DFT results

| crystal | symmetry | functional | remark | transverse speed of sound in a polycrystal [km/s] | elastic Debye temperature [K] |
|---|---|---|---|---|---|
| LuTaN₂O | Ima2, orthorhombic | DFT (PBEsol) | - | 3.123 | 453.7 |
| TiSiO₄ | Cmmm, orthorhombic | DFT (PBEsol) | - | 5.930 | 939.2 |
| Ba2ZnO2BrCl | Cm | MACE-MPA-0 (machine-learned potential) | - | 1.616 | 183.8 |
| IrPt₂Ag | Pmmm, orthorhombic | vdW-DF-cx | - | 2.081 | 280.6 |
| Na3Ba2CaP2Sb | Amm2 | MACE-MPA-0 (machine-learned potential) | - | 2.431 | 262.2 |
| ScLaO₃ | C2/c, monoclinic | r2SCAN meta-GGA | - | 3.736 | 523.0 |
| K₂CdBr₂Cl₂ | C2/m, monoclinic | vdW-DF2 | - | 1.656 | 173.0 |
| Sn3BiSbSe6 | P312 | DFT (PBEsol) | - | 1.739 | 189.9 |
| YTlTeS | C2/m | PET-OMAD-S (machine-learned potential) | - | 1.853 | 200.8 |
| La₄Ni₃Ir | Pm, monoclinic | PET-OMat-S (machine-learned potential) | - | 1.246 | 138.9 |
| TaV₃Pd₄ | I4mm, tetragonal | PET-OMat-S (machine-learned potential) | - | 1.784 | 244.1 |
| Os3RuSe8 | R-3 | r2SCAN meta-GGA | - | 3.357 | 423.5 |
| Ni₆SnPb | Cmmm, orthorhombic | PET-OMat-S (machine-learned potential) | - | 2.114 | 298.9 |
| Ba₄SbAs₃O₁₄ | C2/m, monoclinic | DFT (PBEsol) | - | 3.486 | 485.5 |
| MgSiAsP | I212121 | PET-OMAD-S (machine-learned potential) | - | 3.026 | 360.1 |
| Zr2Ti2PbGa | I4mm | DFT (PBEsol) | - | 2.527 | 311.8 |
| LiGaSTe | I2₁2₁2₁, orthorhombic | DFT (PBEsol) | - | 2.086 | 240.5 |
| SrPdPt₃Ag | R3m, rhombohedral | PET-OMAD-S (machine-learned potential) | - | 2.067 | 263.2 |
| Pt10SiGe | P-1 | PET-OMAD-S (machine-learned potential) | doubtful: it relaxed to a cell whose proportions differ from the given one's by over 8% | 1.704 | 233.2 |
| Ga₄Te₃Se₃ | P1, triclinic | PET-OMat-S (machine-learned potential) | - | 1.813 | 191.8 |
| HfNb₃Ru₂Zn₂ | I4mm, tetragonal | DFT (PBEsol) | - | 2.615 | 346.3 |
| PbHg₂MgTe₃S | P1, triclinic | DFT (PBEsol) | - | 1.112 | 117.3 |
| Mg₃La₃Sc₃CdIn₂ | Imm2, orthorhombic | MACE-MPA-0 (machine-learned potential) | - | 2.125 | 236.5 |
| InAl₂P₂Sb | I4̄m2, tetragonal | DFT-LDA | - | 3.059 | 350.6 |
| wurtzite-stannite ZnAg₂SiS₄ | - | DFT (PBEsol) | - | 2.225 | 274.1 |
| Cd₆STe₅ | C222, orthorhombic | DFT (PBEsol) | - | 1.587 | 166.7 |
| Ag₂In₂Zr₂Te₃Se₃ | Pm, monoclinic | DFT (PBEsol) | - | 1.636 | 182.1 |
| La2Al2SeS3 | Pm | HISS | - | 3.058 | 356.3 |
| Ag₂B₂Te₃Se | C2, monoclinic | DFT (PBEsol) | - | 1.891 | 225.3 |
| Ag₄Ge₂S₄TeSe | Cm, monoclinic | DFT (PBEsol) | - | 1.718 | 201.5 |
| In₂Ga₂P₃Sb | Amm2, orthorhombic | HSE06 hybrid DFT | - | 2.813 | 318.3 |
| CaLaRu₄P₄ | Cmmm, orthorhombic | PET-OMat-S (machine-learned potential) | - | 2.976 | 380.1 |